First-principles data

1. Zr2WMoS8 (P3m1), +0.75% uniaxial strain along [1-100]: GFN1-xTB (tight binding) (remark: doubtful: it relaxed to a cell whose proportions differ from the given one's by over 8%) computed Eg^dir 0.454 eV
2. TiMg₂SiO₆ (R3): PBEsol crystal density 3.860 g/cm³, average nearest-neighbour interatomic distance 1.856 Å, unit-cell edge length a 4.921 Å, length of lattice vector c 13.57 Å, mean bond length between the Ti site and its 6 nearest neighbours 1.965 Å
3. orthorhombic tridymite (SiO2) (C2221), +2% biaxial strain in the (001) plane, other dimensions held: PBE strain energy 2.565 meV per atom, average in-plane stress (tensile positive) 1.279 GPa
4. TaWMo2N4 (P3m1), +0.5% uniaxial strain along [0001]: PET-OMat-S (machine-learned potential) V/N 10.3 Å³/atom